First-principles data

Calculations on Y adatom on free-standing O-doped 1H-MoS2 monolayer (one upper-face S replaced by O) with r²SCAN+rVV10 (remark: this method missed its lab check) yield an E_ads at the most favorable site, referenced to the isolated atom, positive for binding of 4.01 eV, an energy at the top of the pass-through barrier, relative to the atom far from the sheet of 0.92 eV, a lowest-energy-site energy with respect to bulk yttrium of 0.33 eV, a relative energy of the pass-through transition state (zero: Y atom in its bulk) of 5.25 eV, a lowest-energy-site energy with respect to an adatom on the pristine monolayer of -1.37 eV and an energy of the penetration transition state referenced to the adatom on the pristine sheet of 3.56 eV. With RPBE on r²SCAN+rVV10 geometries, we obtain for single Ti adatom on free-standing pristine graphene (remark: the same calculation in r2SCAN+rVV10 missed its lab check) an E_ads at the most favorable site, referenced to the isolated atom, positive for binding of 1.13 eV and an energy at the top of the pass-through barrier, relative to the atom far from the sheet of 4.95 eV. Calculations on one Sr atom on free-standing monolayer h-BN with a single B vacancy with RPBE on r²SCAN+rVV10 geometries (remark: the same calculation in r2SCAN+rVV10 missed its lab check) yield an E_ads at the most favorable site, referenced to the isolated atom, positive for binding of 6.22 eV, an energy at the top of the pass-through barrier, relative to the atom far from the sheet of -1.79 eV, a lowest-energy-site energy with respect to an adatom on the pristine monolayer of -6.35 eV and an energy of the penetration transition state referenced to the adatom on the pristine sheet of -1.92 eV. With HSE06+rVV10 on r²SCAN+rVV10 geometries, we obtain for one tantalum atom on an unsupported, defect-free monolayer of 1H-MoTe2 (remark: the same calculation in r2SCAN+rVV10 missed its lab check) an E_ads at the most favorable site, referenced to the isolated atom, positive for binding of 7.08 eV.